Calculated properties

aqueous deprotonation step [Ru(C10H12N2O8)(H2O)]⁻ → [Ru(C10H12N2O8)(OH)]²⁻ + H⁺, ligand, in any protonation state: ethylenediaminetetraacetate; ωB97M-V/SMD//B3LYP-D4 with no outer waters and a literature proton hydration energy (remark: this method missed its lab check; the method's mean absolute error on like measurements is 4.1 log units); pKa value at 25 °C 8.7; standard-state reaction Gibbs free energy (25 °C) 49.8 kJ/mol
(101) face of low cristobalite (SiO2) bearing 4.9 Cl atoms per nm², etch step (*O)3SiCl + HF(g) + NH3(g) → (*O)2SiClF + *OH + NH3(g) (HF breaking the Si-O back bond, with NH3 as the proton's relay), 1.63 nm² cell; transition-state theory on HSE06-D3(BJ)//r2SCAN+rVV10 with a CCSD(T) cluster correction (remark: r2SCAN+rVV10 missed its lab check on barriers; the products lie above the transition state); decadic logarithm of the barrier-crossing rate constant in s⁻¹ from the adsorbed state at 25 °C -2.2; decadic logarithm of the barrier-crossing rate constant in s⁻¹ from the adsorbed state at 250 °C 3.4; decadic logarithm of the barrier-crossing rate constant in s⁻¹ from the adsorbed state at 600 °C 6.4
SiC (#216), Mg substituting for Si at the C core of a 30° Shockley partial, Burgers vector 1/6⟨112⟩, line along ⟨110⟩, glide plane (111), core structure: glide set, with its core atoms paired along the line, one defect per 12.3 Å of line; DFT-r2SCAN; nearest-neighbour distance of Mg in the bulk, charge state -1 2.06 angstrom; Löwdin atomic charge on Mg in the bulk (q = -1) 1.55 e; Hirshfeld moment on the Mg atom in the bulk crystal (q = -1) 0.06 μ_B
H3PO4-assisted Si-N hydrolysis step in aqueous etching of SiCN (modeled by the SiF3-NHCH3 cluster), 3 further explicit waters, etchant at 1 mol/L, associative path; ωB97M-V/SMD//B3LYP-D4 (remark: this method missed its lab check; the change with temperature is unreliable; ωB97M-V's Si-N barriers are far below those from measured etch rates); effective activation Gibbs energy at 80 °C (maximum rise above the lowest preceding minimum, reactants included) 59.8 kJ/mol; log10 of the Eyring rate constant per bond (s⁻¹) at 80 °C and 1 M etchant 4.0; effective activation Gibbs energy at 160 °C (maximum rise above the lowest preceding minimum, reactants included) 57.2 kJ/mol; log10 of the Eyring rate constant per bond (s⁻¹) at 160 °C and 1 M etchant 6.1
Ta/Ru(0001) (single adatom, 1.5% biaxial compression); r2SCAN+rVV10 (remark: this method missed its lab check on metal adatoms); E_b of the adatom relative to the free atom (negative = bound) -7.927 eV
gaseous Rh(CH2CHCH2)2Br; ωB97X-D3(BJ); dipole moment 5.82 D
an extra Co atom in amorphous GeSe, charge 0, mean over cells' lowest sites; DFT-r2SCAN (remark: a learned potential made the glass; an electronic state is unsure); QTAIM charge of Co 0.27 e; total spin magnetic moment 1 μ_B
Pt(111)-supported Mg2 cluster, lowest form found, unreacted with the surface; r2SCAN+rVV10 (remark: this method missed its lab check; the program warned about an electronic state); binding energy per atom relative to isolated adatoms (positive = bound) -0.14 eV; detachment energy of one atom to an isolated adatom -0.28 eV; energy per atom relative to the bulk metal -1.55 eV; cohesive energy per atom of the adsorbed cluster, including its bonding to the surface, vs. free atoms (positive = bound) 3.37 eV
wurtzite GaN with Mg on 16.7% of the cation sites and Sn on 16.7% of the cation sites, stress-free, one quasi-random Ga32Mg8Sn8N48 cell; DFT-HSE06 (remark: not checked against measurements); unit-cell dimension a 3.265 angstrom; lattice constant c 5.272 angstrom
regular Si-Si bond with added NH near the interface of Si4O5N2 on Si(001), 0.1 Å into the amorphous Si4O5N2 from interface 2; HISS (remark: one site in one model; shallow levels aren't counted; a lower structure may be missing; the passivant doesn't stay bonded at the defect; the defect moves or rebonds away from this site); Fermi-level-independent charge state within the band gap of Si 0.00 e
bare anatase TiO2(101), surface Ti atom (bonded to 5 O, and to N of the adsorbate; 0.7 Å below the adsorbate-free surface's top heavy atom) beside intact adsorbed NH3, coverage 0.86 per nm²; PBEsol ΔSCF on r2SCAN+rVV10 geometries (remark: its calibration, in a metal, may not carry over; less sure for a transition metal in a compound); Ti 2p3/2 binding energy (referenced to the vacuum level of the adsorbate-free surface, calibrated to one measured line) 463.01 eV
amorphous Y2O3, reaction Y-O + NH3 → Y-NH2 + H-O of one molecule with one Y-O bond, at one 2.33 Å bond picked for a low product, with the attacked Y bonded to 7 O, and the leaving O to 4 Y at angles of 103°, 132° and 139° to the bond, before the molecule comes; r2SCAN+rVV10 (remark: a learned potential made the glass); net Bader charge of the yttrium atom under attack 2.25 e; Bader charge on the leaving O atom -1.43 e
an As dangling bond (backed by two Ga and one Al) with added H near the interface of Al2O3 on As-terminated GaAs(001), 1.0 Å into the GaAs from interface 2, the lower As-terminated (001) face of GaAs against Al2O3; HISS (remark: one site in one model; shallow levels aren't counted; a lower structure may be missing); energetically favoured charge state with E_F at the top of the GaAs valence band 2 e; stable charge state at the CBM of GaAs 0.00 e
wet-chemical oxidation by aqueous ClO⁻ of the Ge-H bond in Ge(GeH3)3-H (cluster model for germanium), 3 further explicit waters, etchant at 1 mol/L, one-step oxidation; r2SCAN-D4/SMD//B3LYP-D4 (remark: this method missed its lab check; the change with temperature is unreliable; B3LYP-D4 and ωB97M-V disagree, so the saddle may be misplaced; only the oxidant's O transfer was searched, and its Cl transfer may be much faster; ωB97M-V's barriers for Ge and SiGe are far above those from measured etch rates); log10 of the Eyring rate constant per bond (s⁻¹) at 80 °C and 1 M etchant 2.9
2H-AlN, O_N-Zn_Al complex, charge +1, spin 1/2, about Cs symmetry, nucleus: N with 3 Al at 1.91 Å and 1 Zn at 2.13 Å, with the most spin; r2SCAN on HSE06 geometries (remark: in a test radical the isotropic part was over 25% off the all-electron value); ¹⁴N isotropic hyperfine coupling constant 24.0 MHz; ¹⁴N dipolar HFCC A_dip (A∥ = A_iso + 2A_dip) 20.4 MHz
*SiH3CH3 decomposition to *CH3 + *SiH3 over the Si-terminated (111) facet of NiSi2 already covered by 9.5 Cl adatoms per nm², 1.15 nm² cell; RPBE//rev-vdW-DF2 (remark: the surface itself rearranges; the layer rearranges into a higher form than its reference, and a lower one may exist; the barrier may be too high, as the path starts above the reactants' lowest state); reverse E_a relative to isolated adsorbed products 1.77 eV
bare (111)-oriented rhodium surface, F atom (in F5W; bonded to W, and to Rh of the surface; one of 2 alike) of the adsorbed product of the step WF6 → WF5* + F*, coverage 1.01 per nm²; r2SCAN on r2SCAN+rVV10 geometries (remark: the product may have lower forms); ground-state Bader charge of F -0.66 e; Bader charge on F in the core-hole state, including the charge of the hole -0.03 e; core-hole-induced increase in the adsorbate's Bader electron count (overestimates CT) 0.59
second intermediate on the aqueous pathway in which H2O2 keeps its O-O bond while breaking the In-O bond of the InCl2(H2O)-OIn(OH)2(H2O) cluster representing In2O3, 3 further explicit waters, etchant at 1 mol/L, a path on which the metal first binds the new group; at this point: with the bond whole and a new group other than water on the metal; B3LYP-D4/C-PCM; interatomic distance r(In-O) for the bond to the departing group 2.175 angstrom
Si(100)-(2×1), with one Cl on each dimer atom, etch step (*Si)2(*SiCl)SnCl + Cl(g) → Sn-Cl-Si, with the radical bridging the two atoms whose bond has parted (Cl• breaking the Sn-Si back bond, from the Sn side; Sn in place of the reacting Si atom), 1.18 nm² cell; HSE06-D3(BJ)//r2SCAN+rVV10 (remark: not checked against measurements; without the halogen atom's spin-orbit coupling); ΔE_ads before reaction (negative if bound) -0.28 eV
O vacancy with added S near the amorphous HfO2/amorphous InGaZnO4 interface, 0.0 Å into the amorphous HfO2 from interface 1; HISS (remark: one site in one model; includes a wider rearrangement of the stack; a lower structure may be missing; the defect moves or rebonds away from this site; not checked against measurements); passivation reaction energy (negative if exothermic) exchanging atoms with orthorhombic S8, Fermi level at mid-gap of amorphous InGaZnO4 -3.89 eV; passivation energy by reaction with H2S and release of H2, negative if exothermic, Fermi level at midgap of amorphous InGaZnO4 -3.40 eV
silicon-rich a-SiN:H ([H] = 13 at.%, cell composition Si52N56H16), reaction Si-Si + H2 → Si-H + H-Si of one molecule with one Si-Si bond, at one 2.37 Å bond picked as typical, with the attacked Si bonded to 2 N and 2 Si, and the leaving Si to 1 H, 2 N and 1 Si at angles of 100°, 114° and 119° to the bond, before the molecule comes; r2SCAN+rVV10 (remark: the glass is a bond-switching model); net Bader charge of the silicon atom under attack 1.52 e; Bader charge on the leaving Si atom 2.06 e
m-HfO2, La_Hf-Cu_i complex, net spin 1 μB at charge +1 and 0 μB at charge 0; DFT-r2SCAN (remark: one vibration describes it poorly; such barriers missed their lab check, and real ones can be far lower); classical thermal barrier for electron capture from the 1D configuration-coordinate model, starting charge state +1 1.02 eV; Marcus-theory energy barrier to electron capture, initial charge +1 0.26 eV
tetragonal (P42/nmc) ZrO2 with Sc on 12.5% of the cation sites and compensating vacancies on 3.12% of the O sites, clamped to the polar phase's (001) plane at +2% biaxial strain, in its own lowest orientation, one quasi-random Zr28Sc4O62 cell; r2SCAN+rVV10 (remark: not checked against measurements; the tetragonal cell is distorted, and is tetragonal only on average); shortest lattice parameter of the pseudocubic cell 5.123 angstrom; intermediate axis length of the pseudocubic unit cell 5.165 angstrom; largest of the three pseudocubic cell lengths 5.336 angstrom
Mo_2 on W(110)-(2×1)-O (0.5 ML, threefold hollow sites), lowest form found, including any reaction with the surface; DFT-PBEsol (remark: the same calculation in r2SCAN+rVV10 missed its lab check; it reacts with the surface, and a lower structure may well be missing); energy per atom relative to the bulk metal 1.01 eV
Al2O3 on Ge(001), Ge atom (bonded to 1 N at 1.92 Å and 3 Ge at 2.49 to 2.57 Å; bonded to the added N; 1.8 Å into the Ge from the interface) at a Ge dangling bond (backed by three Ge) with N in place of the Ge (charge -2; 1.2 Å into the Ge from the interface) in a stack; PBEsol ΔSCF on HSE06 geometries (remark: atoms' shifts narrowly missed their lab check; one small model of the interface); Ge 2p BE shift (zero at the mean line inside defect-free Ge) -0.29 eV; Ge 2p initial-state shift with respect to the average binding energy in the interior of the germanium without the defect -0.19 eV; contribution of final-state effects to ΔE_B(Ge 2p), measured from the mean E_B inside the Ge without the defect -0.10 eV
Be-doped InAlP2 (P-4m2, 1.4×10²¹ cm⁻³, 12.5% of In sites substituted), ordered alloy, periodic array of neutral dopants, at the undoped r2SCAN lattice, no spin-orbit coupling; TASK on r2SCAN geometries (remark: not checked against measurements); root-mean-square matrix element for hole scattering by dopants, multiplied by the cell volume, at wavevector transfer 0.78 Å⁻¹ and 0.21 eV from the band edge 3 eV Å³
Ge adatom on bare InAs(110); transition-state theory on rev-vdW-DF2 with r2SCAN+rVV10's prefactor (remark: the same calculation in r2SCAN+rVV10 missed its lab check on barriers); per-path rate constant for hopping in the direction with the second-lowest barrier at 25 °C 3.2 s⁻¹; per-path rate constant for hopping in the direction with the second-lowest barrier at 100 °C 970 s⁻¹; per-path rate constant for hopping in the direction with the second-lowest barrier at 250 °C 650000 s⁻¹; per-path rate constant for hopping in the direction with the second-lowest barrier at 400 °C 2.4e+07 s⁻¹
free-standing (001) slab of polar orthorhombic (Pca21) Hf0.5Zr0.5O2 with 6 cation layers, polar axis c, Hf and Zr in alternate planes, 1×2 cell, with 1 × (F⁻ added on the positive face and O replaced by F on the negative face) per 53 Å² cell; PBEsol on r2SCAN+rVV10 geometries (remark: not checked against measurements; includes the effect of the field from its faces' net charge; rough, as the bare film leaves this phase); ΔE_rxn per surface charge pair for bare slab + HF → modified slab + H2O -0.427 eV
Al2Pt (#225), Os_Al defect; optB86b-vdW on r2SCAN geometries (remark: not checked against measurements); dissolution energy of Os with elemental bulk Os and Al as reference states 2.75 eV
SiH3CH3 adsorbed on the F-precovered Si-terminated C54-TiSi2(111) surface (15.4 F/nm²), 1.36 nm² cell; rev-vdW-DF2 (remark: this method missed its lab check on clean surfaces; the surface itself rearranges; the layer rearranges into a lower form than its reference; the layer has a lower arrangement that the search missed; may include a further rebuilding of the surface; it binds differently on the clean surface); weakening of adsorption relative to the clean surface (positive if weaker) 0.17 eV
the reaction Al(C2H5)(Cp)* → Al(C2H5)* + (Cp)* on Al/Co-terminated CoAl(110); harmonic transition-state theory on RPBE//rev-vdW-DF2 (remark: an adsorbate's ring lies on the surface, and has nearly left its metal); log10 of the forward rate coefficient in s⁻¹ at 200 °C 9.9; log10 of the forward rate coefficient in s⁻¹ at 300 °C 10.6; log10 of the forward rate coefficient in s⁻¹ at 400 °C 11.0
α-AlF3(01-12) carrying one AlF3 adspecies, reaction Al(OH)2* + F* + H2O(g) → Al(OH)3* + HF(g) at the added Al atom (originally bonded to 5 F), 1.92 nm² cell; r2SCAN+rVV10 (remark: not checked against measurements; a state is an ion pair, not a neutral adsorbed molecule); ΔE_rxn for the ligand-uptake step 0.11 eV